Calculated properties

crystal & space group & case & method & remark & result \\
\hline
trigonal SrNa$_{2}$Se$_{2}$ & P$\bar{3}$m1 & biaxial ε$_{∥}$ = -1%, (11$\bar{2}$0) plane & mTASK & - & directionally averaged hole effective mass (harmonic mean) 1.828 m_e \\
tetragonal SnZrLaKO$_{6}$ & I$\bar{4}$ & biaxial ε$_{∥}$ = +2%, (110) plane & r²SCAN & - & directionally averaged hole effective mass (harmonic mean) 1.709 m_e; mean in-plane stress (negative in compression) 6.392 GPa \\
tetragonal InCs$_{2}$H$_{5}$ & P4/mmm & +2% [110] uniaxial strain & mTASK & doubtful: the differences between the cells may be largely numerical noise or rounding & directionally averaged hole effective mass (harmonic mean) 1.461 m_e \\
cubic Kr & Fm$\bar{3}$m & - & HSE06+D3 & doubtful & directionally averaged hole effective mass (harmonic mean) 2.826 m_e \\
triclinic C$_{16}$H$_{30}$Si$_{2}$ & P$\bar{1}$ & - & LDA & - & directionally averaged hole effective mass (harmonic mean) 3.282 m_e \\
orthorhombic Bi$_{2}$SeO$_{6}$ & Ccce & - & WC & doubtful & directionally averaged hole effective mass (harmonic mean) 1.576 m_e \\
rhombohedral BiAlMg$_{2}$O$_{6}$ & R3 & (0001)-plane biaxial strain: +1.6%, cell clamped out of plane & r²SCAN & doubtful & directionally averaged hole effective mass (harmonic mean) 2.201 m_e \\
tetragonal NbKO$_{3}$ & P4mm & shear strain of +5.4% between the [110] and [001] directions & LDA & - & directionally averaged hole effective mass (harmonic mean) 1.443 m_e; energy difference ΔE with respect to the unstrained lattice 10.30 meV atom⁻¹; shear stress 5.012 GPa \\
Ag4SiGeS6 & Cm & at 6 GPa & GGA-PBEsol & - & directionally averaged hole effective mass (harmonic mean) 0.725 m_e \\
orthorhombic Ga$_{3}$Al$_{5}$N$_{8}$ & C222 & -0.75% [100] uniaxial strain & TASK & doubtful & directionally averaged hole effective mass (harmonic mean) 0.575 m_e \\
monoclinic Ga$_{6}$BN$_{2}$As$_{5}$ & Cm & - & r²SCAN & - & directionally averaged hole effective mass (harmonic mean) 0.124 m_e \\
monoclinic XeC$_{2}$O$_{4}$F$_{2}$ & C2/m & - & rVV10 & doubtful & directionally averaged hole effective mass (harmonic mean) 4.950 m_e \\
monoclinic SbCl$_{5}$ & P2$_{1}$/c & - & rVV10 & - & directionally averaged hole effective mass (harmonic mean) 2.229 m_e \\
K2NiF4-type ZnRb$_{2}$F$_{4}$ & - & - & GGA-PBEsol & - & directionally averaged hole effective mass (harmonic mean) 1.247 m_e \\
orthorhombic Ga$_{2}$B$_{4}$N$_{3}$As$_{3}$ & Amm2 & - & LDA & - & directionally averaged hole effective mass (harmonic mean) 0.392 m_e \\
NaCl3 & R-3m & +0.5% uniaxial strain along [1-100] & HSE & doubtful & directionally averaged hole effective mass (harmonic mean) 2.287 m_e \\
tetragonal ZnHg$_{2}$MgTe$_{4}$ & P$\bar{4}$m2 & - & GGA-PBEsol & - & directionally averaged hole effective mass (harmonic mean) 0.087 m_e \\
trigonal BaGeV$_{2}$O$_{8}$ & P$\bar{3}$m1 & - & TASK & doubtful & directionally averaged hole effective mass (harmonic mean) 2.018 m_e \\
anti-Ruddlesden–Popper Bi$_{2}$Ca$_{4}$O & - & - & LAK & - & directionally averaged hole effective mass (harmonic mean) 0.204 m_e \\
monoclinic Mg$_{3}$Si$_{2}$GeP$_{6}$ & C2 & - & r²SCAN & doubtful & directionally averaged hole effective mass (harmonic mean) 0.780 m_e \\
tetragonal tungsten bronze Nb$_{5}$LaK$_{2}$O$_{15}$ & P4/mbm & biaxial ε$_{∥}$ = -1.2%, (001) plane & BEEF-vdW & - & directionally averaged hole effective mass (harmonic mean) 2.373 m_e; energy difference ΔE with respect to the unstrained lattice 4.408 meV atom⁻¹; mean in-plane stress (negative in compression) -4.027 GPa \\
rhombohedral Al$_{3}$In$_{2}$P$_{5}$ & R3m & - & GGA-PBEsol & - & directionally averaged hole effective mass (harmonic mean) 0.284 m_e \\
triclinic Ga$_{2}$HgTe$_{2}$Se$_{2}$ & P1 & - & rSCAN & - & directionally averaged hole effective mass (harmonic mean) 0.261 m_e \\
tetragonal BaAs$_{2}$Nb$_{2}$O$_{9}$ & I4/mmm & - & r²SCAN+D3(BJ) & doubtful & directionally averaged hole effective mass (harmonic mean) 2.123 m_e \\